According to rVV10, an atomically thin sheet of BSe (space group Fmm2) (2 ML) has a hole conductivity effective mass (directional harmonic mean) of 4.548 m₀.
At the SCAN+rVV10 level, Al2InSi3C3N3 (space group P31m) shows a hole conductivity effective mass (directional harmonic mean) of 0.747 m₀ and a formation energy referenced to the P3m1 phases of AlSiCN and InSiCN of -14.72 meV/atom.
According to WC, Ti2Pd2InBi (space group I-42d) has a hole conductivity effective mass (directional harmonic mean) of 0.978 m₀.
According to vdW-DF3-opt1, Cd3HgSeS3 (space group Amm2) (remark: doubtful: the gap is so narrow that the bands may be inverted) has a hole conductivity effective mass (directional harmonic mean) of 0.087 m₀.
At the LDA level, Ti2Pd2GaSb (space group I-42d) shows a hole conductivity effective mass (directional harmonic mean) of 1.036 m₀.
At the LAK level, an atomically thin sheet of CdAt2 (space group R-3m) (2 ML) shows a hole conductivity effective mass (directional harmonic mean) of 0.533 m₀.
According to MS0, Sc3InGaN5 (space group Imm2) (remark: doubtful) has a hole conductivity effective mass (directional harmonic mean) of 0.520 m₀.
According to r2SCAN+D3(BJ), ScAsS3 (space group P21/m) has a hole conductivity effective mass (directional harmonic mean) of 0.704 m₀, a polycrystalline shear modulus in the Voigt-Reuss-Hill approximation of 21.08 GPa, a VRH Young's modulus of 53.18 GPa and a ν_VRH of 0.261.
According to LDA, an atomically thin sheet of ZrGeSeTe3 (space group Cmc2_1) (2 ML) has a hole conductivity effective mass (directional harmonic mean) of 0.718 m₀.
At the PBEsol level, Cs2Pb2I3Br3 (space group Pmc2_1) shows a hole conductivity effective mass (directional harmonic mean) of 1.021 m₀ and a formation energy referenced to the Pnma phases of CsPbBr3 and CsPbI3 of 11.71 meV/atom.
At the TM level, GaAl2B2N5 (space group Imm2) (remark: doubtful) shows a hole conductivity effective mass (directional harmonic mean) of 0.690 m₀.
According to AM05, NbV3O10 (space group P1) has a hole conductivity effective mass (directional harmonic mean) of 2.795 m₀.